| Formula | Space group | Case | Theory | Remark | Result |
|---|---|---|---|---|---|
| amorphous Ga-Zn oxide (Ga:Zn = 1:5) | - | Zn atom (neighbours O at 1.90, 1.93 and 2.00 Å; nearest metal Zn at 2.62 Å; 1.88 Å from the defect) at an O vacancy holding one H (charge 0; as H on metal; the missing O was bonded to 4 Zn; nearest metals Zn at 1.9 Å, Zn at 1.9 Å, Zn at 1.9 Å, Zn at 2.7 Å and Zn at 2.9 Å) | HSE06 on r²SCAN geometries | not checked against measurements; a learned potential made the glass; it may ionize in a larger cell; the isotropic part lacks core polarization; this form is never the stable one in HSE06 | A$_{iso}$(⁶⁷Zn) 237 MHz; ⁶⁷Zn HFC tensor principal value of least magnitude 224 MHz; ⁶⁷Zn HFC tensor principal value of intermediate magnitude 228 MHz; principal ⁶⁷Zn HFCC (largest in magnitude) 259 MHz |
| InP (F-43m) at a substitutional Bi doping level of 6.1×10²⁰ cm⁻³ (P-site dopant fraction x = 3.12%) | - | ordered doping with neutral centers, lattice parameters constrained to undoped r2SCAN+rVV10 values, excluding spin-orbit coupling | TASK on r²SCAN geometries | not checked against measurements | number of mobile carriers per dopant in the bands of the host 0.00 |
| 3C-SiC (F-43m) with In on 0.926% of the C sites (4.5×10²⁰ cm⁻³) | - | periodic array of neutral dopants, at the undoped r2SCAN lattice, no spin-orbit coupling | LAK on r²SCAN geometries | not checked against measurements | indium character of the conduction band edge 1.6 %; E$_{c}$(minority spin) − E$_{c}$(majority spin) 0.007 eV |
| non-crystalline Ga-Zn oxide of metal composition Ga:Zn = 2:1 | - | H atom (neighbours Ga at 1.56 Å (which has 3 O), Ga at 2.13 Å (4 O); nearest O at 2.38 and 2.65 Å) at interstitial H (charge -1; as H on metal; nearest metals Ga at 1.6 Å, Ga at 2.1 Å, Ga at 2.9 Å, Zn at 3.1 Å and Zn at 3.2 Å) | DFT (r2SCAN) | such values missed their lab check, which had only other elements; a learned potential made the glass; usually not the lowest form at this charge; includes a lasting rearrangement of the glass | ²H quadrupole coupling constant C_Q 0.087 MHz; η$_{Q}$ 0.09 |
| hydroxylated m-HfO$_{2}$ (-111) surface, terminal OH density 2.3 nm⁻² and bridging OH density 2.3 nm⁻², following replacement of 4.6 OH nm⁻² by F | - | A = 1.31 nm² per surface cell | r²SCAN+rVV10 | - | E$_{vac}$(modified) − E$_{vac}$(unmodified), each relative to the potential deep in the slab 0.36 eV |
| Br-loss channel forming SiO⁻ in DEA to gaseous SiOBr | - | - | ωB97M-V//ωB97X-D3(BJ) | not checked against measurements | thermodynamic energy threshold E$_{thr}$ at 0 K 1.04 eV |
| InGaZnO4 (R3m) with Al on 4% of the In sites (4.9×10²⁰ cm⁻³) | - | crystal with Ga and Zn in separate layers, periodic array of neutral dopants, at the undoped r2SCAN lattice, no spin-orbit coupling | LAK on r²SCAN geometries | not checked against measurements | electron–dopant coupling strength (RMS matrix element × cell volume, Δk = 0.50 Å⁻¹, 0.80 eV from the CB edge) 32 eV Å³ |
| bare (0001) face of ruthenium | - | reaction MoO2Cl2 → MoO2Cl* + Cl* at a full inhibitor layer of butylphosphonic acid (bound by BuPO3H2 → PC4H10O3* + ½ H2; 5.7 per nm²), lateral cell area 1.57 nm², under 10 Pa of gas | transition-state theory on r²SCAN+rVV10 | not checked against measurements; an inhibitor lifts off the surface, over an unknown barrier; includes a rearrangement of the surface; the adsorbed precursor is ionized, so this holds only at about one per cell; the inhibitors move aside, over an unknown barrier; the reference layer relaxed to a lower form; the top may be a constrained point on the way into the layer; with estimated vibrations | Arrhenius activation energy E$_{a}$ with the adsorbed state as initial state, T = 400 °C 0.59 eV; log₁₀ of the Arrhenius prefactor for the surface reaction starting from the adsorbed state, in s⁻¹, at 400 °C 12.3; log10(k/s⁻¹) from the adsorbed state at 400 °C 7.9; base-10 logarithm of the per-site forward rate in s⁻¹ at 400 °C, assuming no reverse reaction 1.5 |
| wurtzite ZnO | P6$_{3}$mc | (F$_{O}$ + Na$_{Zn}$) complex, charge 0, atom: F with 3 Zn at 2.10 to 2.13 Å and 1 Na at 2.19 Å, part of the defect | r²SCAN ΔSCF | such values missed their lab check, which had only other elements | F 1s XPS chemical shift vs. F on the O site (q = +1) -0.39 eV; initial-state contribution to the F 1s core-level shift relative to substitutional F on the O site in charge state +1 -0.67 eV; final-state component of the F 1s CLS (vs. F_O with q = +1) 0.28 eV |
| zinc-blende InP | F-43m | O$_{i}$, ground-state configuration in each charge state | hybrid DFT (HSE06) | - | ΔE^f (q = 0, hydrostatic, ΔV/V$_{0}$ = -1.5%) 93 meV; ΔE^f (q = 0, hydrostatic, ΔV/V$_{0}$ = +1.5%) -92 meV; formation energy relative to the unstrained crystal at -2% biaxial strain in the (001) plane, most stable orientation, defect charge 0 95 meV; formation energy relative to the unstrained crystal at +2% biaxial strain in the (001) plane, most stable orientation, defect charge 0 -146 meV; formation energy at -1% strain under [110] uniaxial stress relative to the unstrained crystal, charge state 0, energetically most favourable orientation -3 meV; formation energy at +1% strain under [110] uniaxial stress relative to the unstrained crystal, charge state 0, energetically most favourable orientation -72 meV |
| loss of a neutral Si atom on electron ionization of gaseous Si(SiH$_{3}$) to leave SiH$_{3}$⁺ and 2 free electrons | - | - | PBE0-D3(BJ)//ωB97X-D3(BJ) | not checked against measurements | thermodynamic energy threshold E$_{thr}$ at 0 K 10.74 eV |
| ordered Hf$_{0.5}$Zr$_{0.5}$O$_{2}$ | P-1 | Sb$_{Zr}$, atomically ordered alloy, growth limit most favourable to defect formation, antimony and zirconium chemical potentials of -0.57 and -7.32 eV, respectively, measured from the elements | r²SCAN with HSE06 band edges | not checked against measurements | formation energy at the VBM for charge state +1 -2.06 eV; formation energy at the VBM for charge state 0 1.29 eV; formation energy at the VBM for charge state -1 4.19 eV; formation energy (E$_{F}$ = E$_{g}$/2) 0.63 eV |
| amorphous In-Ga-Zn oxide (In:Ga:Zn = 4:2:3) | - | Zn atom (bonded to 4 O; 3.26 Å from the defect) at interstitial H (charge +1; as a hydroxyl; nearest metals Ga at 2.3 Å, Zn at 2.4 Å, Ga at 2.8 Å, In at 3.1 Å and Zn at 3.2 Å) | DFT (r2SCAN) | not checked against measurements; a learned potential made the glass; without the cell's charged background, about 0.2 eV higher per unit of positive charge; with the core hole its sign may differ | ΔE$_{B}$(Zn 1s, initial state) with respect to the pristine-film Zn average 0.35 eV; initial-state zinc 1s core-electron binding energy minus that of the same atom without the defect -0.03 eV |
| β-Si$_{3}$N$_{4}$ | - | Au$_{Si}$, charge 0, spin 1/2, about C1 symmetry, nucleus: Au with 4 N at 1.95 to 2.14 Å, part of the defect, 2.14 Å from the atom with the most spin | PBEsol on HSE06 geometries | the ground state is unsure | spin density integrated over the atom's Voronoi cell 0.263 electrons |
| one Ir atom on free-standing pristine monolayer 1T-SnS2 | - | at the transition state for passing through | r²SCAN+rVV10 | - | sheet deformation energy 4.94 eV |
| w-AlN | - | Ni$_{i}$ | hybrid DFT (HSE06) | a lower state may be missing; this method missed its lab check | q$_{max}$ (stable charge states) 2 e |
| gas-phase reaction Mo(OiPr)4 → Mo(OH)(OiPr)3 + propene | - | - | ωB97M-V//PBE0-D3(BJ) | not checked against measurements; a ground state's spin is unsure | molar enthalpy of reaction, Δ_rH_m, at 298 K 71.5 kJ mol⁻¹; G(products) − G(reactants) at 298 K and 1 bar 17 kJ mol⁻¹; G(products) − G(reactants) at 500 K and 1 bar -23 kJ mol⁻¹; G(products) − G(reactants) at 700 K and 1 bar -63 kJ mol⁻¹ |
| zinc-blende Si$_{0.5}$Ge$_{0.5}$ | - | (P$_{Si}$ + H$_{i}$) complex, an ordered alloy, charge 0, atom: Ge with 1 P at 2.38 Å and 3 Si at 2.40 Å, 2.4 Å from the defect | r²SCAN ΔSCF | such values missed their lab check; one k-point can split like atoms by about 0.3 eV | Ge 2p core-level binding energy shift from the defect-free crystal 0.22 eV; Ge 2p initial-state CLS vs. defect-free bulk 0.26 eV; final-state contribution to the Ge 2p core-level shift relative to the perfect crystal -0.04 eV |
| reaction NbH3Cp2(g) + 4 SiH4(g) → NbSi2(s) + 2 cyclo[CH(SiH3)CHCHCHCH](g) + 13/2 H2(g) | - | - | optB88-vdW//rev-vdW-DF2 | this method missed its lab check, putting depositions too far uphill | reaction energy from total electronic energies -0.46 eV; ΔG$_{rxn}$ (200 °C, each gas at 1 bar) -2.62 eV; ΔG$_{rxn}$ (300 °C, each gas at 1 bar) -3.03 eV; ΔG$_{rxn}$ (400 °C, each gas at 1 bar) -3.46 eV |
| V_O with added S near the a-HfO$_{2}$/a-In$_{2}$O$_{3}$ interface | - | 2.0 Å from interface 1 on the amorphous HfO$_{2}$ side | hybrid DFT (HSE06) | one site in one model; one charge is only metastable; this method missed its lab check | thermodynamic charge-state transition energy (+4/+3) measured from the valence band top of amorphous In$_{2}$O$_{3}$ 2.84 eV |
| H$_{3}$PO$_{4}$-induced splitting of Si(CH$_{3}$)(NH$_{2}$)$_{2}$-NHSiH$_{3}$ (SiCN model cluster) at its Si–N bond under aqueous conditions | - | associative alternative to the lowest reaction path identified, at 1 M etchant with 3 more explicit waters | r²SCAN-D4/SMD//B3LYP-D4 | this method missed its lab check; ωB97M-V's Si-N barriers are far below those from measured etch rates | largest free energy barrier at 25 °C measured from the reactants or any preceding minimum 58.4 kJ mol⁻¹ |
| amorphous In-Ga oxide (In:Ga = 1:2) | - | O atom (bonded to 1 In and 3 Ga; 3.16 Å from the defect) at an O vacancy (charge 0; the missing O was bonded to 1 In and 2 Ga; nearest metals Ga at 1.6 Å, Ga at 1.7 Å, In at 2.2 Å, In at 3.3 Å and Ga at 3.5 Å) | LAK on r²SCAN geometries | such values missed their lab check; a learned potential made the glass | C_Q(¹⁷O) 1.96 MHz |
| α-Al$_{2}$O$_{3}$ | R-3c | Ga$_{Al}$, neutral charge state | HSE06 (partly with r²SCAN force constants) + T-matrix | not checked against measurements | resonance frequency for phonon scattering 5.7 THz |
| non-crystalline Ga-Zn oxide of metal composition Ga:Zn = 5:1 | - | H atom (neighbours Ga at 1.60 Å (which has 3 O), Zn at 1.84 Å (3 O); nearest O at 2.58 and 2.60 Å) at an O vacancy holding one H (charge +1; as H on metal; the missing O was bonded to 2 Ga and 2 Zn; nearest metals Ga at 1.9 Å, Zn at 2.0 Å, Zn at 2.3 Å, Ga at 2.4 Å and Ga at 3.2 Å) | DFT (r2SCAN) | such values missed their lab check, which had only other elements; a learned potential made the glass | ²H quadrupole coupling constant C_Q 0.087 MHz; η$_{Q}$ 0.02 |